Calculated properties

Hf2Ti3N5 (space group I4/mmm) | SevenNet-0 (machine-learned potential) | volume 10.5 Å³ per atom
BiIn2Sb (space group P-4m2, #115) | DFT (r2SCAN) | elastic constant C44 24.58 GPa | Poisson's ratio (Hill average) 0.297 | longitudinal speed of sound in a polycrystal 3.205 km/s | transverse speed of sound in a polycrystal 1.723 km/s | elastic Debye temperature 172.1 K
CsPH (space group P1, #1) | hybrid DFT (HSE06) | lattice constant a 5.561 Å | lattice constant b 6.559 Å | lattice constant c 6.564 Å | density 2.750 g/cm³ | mean distance to the nearest neighbour 1.967 Å
PtSnS2Te2 (space group Imm2, #44), -2% axial strain in the [010] direction | WC | calculated band gap 0.00 eV
Fe3Sr2O5 (space group Cmmm, #65), spin-restricted | DFT (r2SCAN) | lattice constant a 3.745 Å | lattice constant b 18.87 Å | lattice constant c 3.626 Å | density 5.481 g/cm³ | mean distance to the nearest neighbour 2.007 Å
Sn2NbSe2S4 (space group C2/m, #12), -1.5% biaxial strain parallel to (001) | rVV10 | volume 23.5 Å³ per atom
PtGeTe (space group Pca21, #29) | HSE12 | calculated smallest direct gap 0.964 eV | hole mass (harmonic mean over directions) 0.200 m_e
CuAuCs2Te2 (space group C2/m, #12) | B3LYP | calculated band gap 2.89 eV
WGeO4 (space group Pnna, #52), -1% biaxial strain parallel to (001) | DFT (PBEsol) | volume 12.9 Å³ per atom
ZnCd5S4Te2 (space group P3m1, #156) | PET-MAD-S 1.6+D3(BJ) (machine-learned potential) | lowest optical phonon at the zone centre (negative if imaginary) 18.93 cm⁻¹
Ag3Rh5 (space group Pmm2, #25) | MACE-MPA-0 (machine-learned potential) | volume 15.5 Å³ per atom
Pb2Zn2As3P (space group C2, #5) | PET-OMat-S (machine-learned potential) | energy of formation -0.03 eV per atom